{"compound": "O-covered TiN(111) (1 ML O in the sites the next N layer would occupy), 1/3 of the O carrying H", "system": "reaction O-H* + MoO2(acac)2 → O-MoO2(acac)* + Hacac (MoO2(acac)2 = bis(acetylacetonato)dioxomolybdenum), lateral cell area: 1.62 nm²", "method": "RPBE//r2SCAN+rVV10", "remark": "r2SCAN+rVV10 missed its lab check on barriers; a structure isn't fully relaxed; includes a rearrangement of the surface; other bonds change too; the path was followed in a higher electronic state", "activation barrier from the adsorbed state [eV]": 1.88}
{"compound": "clean c-TaN(100), distorted", "system": "reaction C2H3O2* → C2H3O* + O* at a full inhibitor layer of acetic acid (bound by AcOH → C2H3O2* + ½ H2; 5.2 per nm²), lateral cell area: 1.54 nm²", "method": "r2SCAN+rVV10", "remark": "this method missed its lab check on layers' densities and losses; a structure isn't fully relaxed; the ideal slab's distortion is peculiar to this cell", "activation energy (E_act) [eV]": 2.24}
{"compound": "clean Ru(101̄0) surface", "system": "reaction MoOCl4 → MoCl4* + O*, lateral cell area: 0.92 nm²", "method": "RPBE//r2SCAN+rVV10", "remark": "r2SCAN+rVV10 missed its lab check on barriers; a bond of the adsorbed molecule is much longer than in the gas; a higher saddle may lie on the way; its electronic state is in doubt; r2SCAN+rVV10's magnetism here may be an artefact", "activation barrier from the adsorbed state [eV]": 0.63}
{"compound": "α-cristobalite SiO2(101) with 4.9 single silanols per nm²", "system": "reaction Ru(PhEt)(Et-chd) → Ru(PhEt)* + Et-chd (with further changes of bonds; Ru(PhEt)(Et-chd) = (1-ethyl-1,4-cyclohexadiene)(ethylbenzene)ruthenium), 1.63 nm² cell", "method": "optB88-vdW//r2SCAN+rVV10", "remark": "r2SCAN+rVV10 missed its lab check on barriers; a lower path may exist; other bonds change too; the saddle covers only part of the step; the saddle may be that of another motion", "activation barrier from the adsorbed state [eV]": 1.74, "ΔE‡ relative to the separated reactants [eV]": 0.58}
{"compound": "unpassivated a-Al₂O₃ slab without adsorbates", "system": "reaction Ru(PhEt)(Et-chd) → Ru(PhEt)* + Et-chd (Ru(PhEt)(Et-chd) = (1-ethyl-1,4-cyclohexadiene)(ethylbenzene)ruthenium), lateral cell area: 1.11 nm²", "method": "rev-vdW-DF2//r2SCAN+rVV10", "remark": "r2SCAN+rVV10 missed its lab check on barriers; a higher saddle may lie on the way; a lower path may exist; crowded by its periodic images; includes a rearrangement of the surface; one patch of a glass that a learned potential made; the saddle may be that of another motion", "activation barrier from the adsorbed state [eV]": 2.01}
{"compound": "amorphous WO₃ with 4.1 × 10¹⁴ OH/cm² (model of W native oxide)", "system": "reaction C5H13O3Si* + H* → C5H14O3Si at a full inhibitor layer of trimethoxy(propyl)silane (bound by Si(nPr)(OMe)3 + H* → SiC5H13O2* + CH4O; 2.0 per nm²), lateral cell area: 1.46 nm²", "method": "optB88-vdW//r2SCAN+rVV10", "remark": "r2SCAN+rVV10 missed its lab check on layers' densities and losses; one patch of a glass that a learned potential made; the reference surface relaxed to a lower form", "activation energy (E_act) [eV]": 1.87, "ΔE_rxn to the adsorbed products [eV]": 0.63}
{"compound": "β-Si3N4(0001) with 6.0 OH and 6.0 NH per nm², carrying the product of O-H* + Ru(dmpd)2 → O-Ru(dmpd)* + Hdmpd", "system": "reaction Ru(dmpd)* + H2 → RuH* + Hdmpd, lateral cell area: 1.50 nm²", "method": "ωB97M-V//r2SCAN+rVV10", "remark": "not checked against measurements; a spin crossing wasn't calculated; the precursor's own reaction is doubtful; the saddle may be that of another motion; the slab has a lower form", "activation barrier from the adsorbed state [eV]": 0.39, "ΔE‡ relative to the separated reactants [eV]": 0.13}
{"compound": "bare Mo(110)", "system": "reaction [C4H11O3Si]H* + MoCl5 → [C4H11O3Si]MoCl4* + HCl at a full inhibitor layer of butyltrihydroxysilane (bound by Si(nBu)(OH)3 → SiC4H11O3* + ½ H2; 5.2 per nm²), 1.54 nm² cell", "method": "r2SCAN+rVV10", "remark": "not checked against measurements; an unconfirmed saddle; the adsorbed precursor is ionized, so this holds only at about one per cell; the reference layer relaxed to a lower form", "activation barrier from the adsorbed state [eV]": 1.47}
{"compound": "(0001)-oriented hexagonal La₂O₃ with a hydroxyl-terminated surface carrying 10.0 OH sites per nm²", "system": "reaction [C6H6N]* + MoCl5 → Cl* + [C6H6N]MoCl4 at a full inhibitor layer of aniline (bound by aniline + OH* → C6H6N* + H2O; 3.3 per nm²), less one molecule per cell,, lateral cell area: 1.20 nm²", "method": "HSE06-D3(BJ)//r2SCAN+rVV10", "remark": "not checked against measurements; its electronic state is in doubt; the adsorbed precursor is ionized, so this holds only at about one per cell; the slab has a lower form; the surface has many forms, and lower ones may exist", "activation barrier from the adsorbed state [eV]": 0.29}
{"compound": "OH-terminated a-MoO₃ (4.1 OH/nm²) as a model for molybdenum native oxide", "system": "reaction C6H6N* + H2 → aniline + H* at a full inhibitor layer of aniline (bound by aniline + OH* → C6H6N* + H2O; 2.7 per nm²), lateral cell area: 1.46 nm²", "method": "optB88-vdW//r2SCAN+rVV10", "remark": "r2SCAN+rVV10 missed its lab check on layers' densities and losses; a lower path may exist; a structure isn't fully relaxed; one patch of a glass that a learned potential made", "activation barrier from the adsorbed state [eV]": 1.89, "ΔE‡ relative to the separated reactants [eV]": 1.80}
{"compound": "OH-terminated amorphous HfO₂ (6.7 OH nm⁻²)", "system": "reaction LaCp3 → La(C5H5)2* + C5H5* (LaCp3 = tris(cyclopentadienyl)lanthanum), lateral cell area: 1.19 nm²", "method": "r2SCAN+rVV10", "remark": "this method missed its lab check on barriers; one patch of a glass that a learned potential made", "activation barrier from the adsorbed state [eV]": 0.72, "ΔE‡ relative to the separated reactants [eV]": -0.90}
{"compound": "clean W(110) surface", "system": "reaction C8H10N* + H2O → PhNMe2 + OH* at a full inhibitor layer of N,N-dimethylaniline (bound by PhNMe2 → C8H10N* + ½ H2; 2.0 per nm²), lateral cell area: 1.48 nm²", "method": "optB88-vdW//r2SCAN+rVV10", "remark": "r2SCAN+rVV10 missed its lab check on layers' densities and losses; a higher saddle may lie on the way; a lower path may exist", "activation barrier from the adsorbed state [eV]": 1.37, "ΔE‡ relative to the separated reactants [eV]": 1.08}
{"compound": "Si-OH/Ge-H-terminated Si₀.₅Ge₀.₅(100), every dimer having OH on its Si and H on its Ge, on alternate sides of the row", "system": "reaction Ge-H* + MoO2Cl2 → Ge-(MoO2Cl2·H)*, lateral cell area: 1.22 nm²", "method": "optB88-vdW//r2SCAN+rVV10", "remark": "r2SCAN+rVV10 missed its lab check on barriers; a lower, reacted state exists; one random arrangement of the alloy", "activation barrier from the adsorbed state [eV]": 0.67}
{"compound": "Ge(100)-(2×1), with one H on each dimer atom", "system": "reaction Ru(tmm)(CO)3 → Ru(tmm)(CO)2* + CO (Ru(tmm)(CO)3 = tricarbonyl(trimethylenemethane)ruthenium), 1.28 nm² cell", "method": "HSE06-D3(BJ)//r2SCAN+rVV10", "remark": "r2SCAN+rVV10 missed its lab check on barriers", "activation barrier from the adsorbed state [eV]": 1.60, "ΔE‡ relative to the separated reactants [eV]": 1.06}
{"compound": "Si(100)-(2×1), with one H on each dimer atom, carrying the product of MoOF4 → MoOF4* (with new covalent bonds, with further changes of bonds)", "system": "reaction MoF4(μ-O)* + H2 → MoHF3(μ-O)* + HF, lateral cell area: 1.18 nm²", "method": "rev-vdW-DF2//r2SCAN+rVV10", "remark": "not checked against measurements; a higher saddle may lie on the way; other bonds change too; the precursor's own reaction is doubtful; the saddle may be that of another motion", "activation barrier from the adsorbed state [eV]": 0.79, "ΔE‡ relative to the separated reactants [eV]": 0.74, "largest barrier from a minimum on the path itself [eV]": 1.24}
{"compound": "Co(0001) with 1 ML of H in fcc hollow sites", "system": "reaction Ru(tmm)(CO)3 → Ru(tmm)(CO)2* + CO* (Ru(tmm)(CO)3 = tricarbonyl(trimethylenemethane)ruthenium), lateral cell area: 0.84 nm²", "method": "RPBE//r2SCAN+rVV10", "remark": "r2SCAN+rVV10 missed its lab check on barriers; a lower path may exist", "activation barrier from the adsorbed state [eV]": 3.14, "ΔE‡ relative to the separated reactants [eV]": 3.40}
{"compound": "Cu(100), with half a layer of Cl in fourfold hollows (c(2×2))", "system": "reaction Ru(tmm)(CO)3 → Ru(tmm)(CO)2* + CO* (and then CO leaves to the gas; Ru(tmm)(CO)3 = tricarbonyl(trimethylenemethane)ruthenium), 1.01 nm² cell", "method": "RPBE//r2SCAN+rVV10", "remark": "r2SCAN+rVV10 missed its lab check on barriers; a higher saddle may lie on the way", "activation barrier from the adsorbed state [eV]": 1.97, "ΔE‡ relative to the separated reactants [eV]": 2.26}
{"compound": "model Ru native oxide: disordered RuO₂ overlayer on Ru(0001), 3.8 OH per nm²", "system": "reaction O-H* + CoCp2 → O-Co(C5H5)* + CpH (CoCp2 = bis(cyclopentadienyl)cobalt), lateral cell area: 1.57 nm²", "method": "r2SCAN+rVV10", "remark": "this method missed its lab check on barriers; crowded by its periodic images; one patch of a glass that a learned potential made; the adsorbed molecule is an ion", "activation barrier from the adsorbed state [eV]": 2.27}